| Formula | Theory | Remark | log₁₀ of the tunnelling current density J_t at the breakdown voltage [A/cm²] |
|---|---|---|---|
| 10 um 3C-C with 7E15/cm3 doping | VASP (mBJ) | an upper limit | -20 |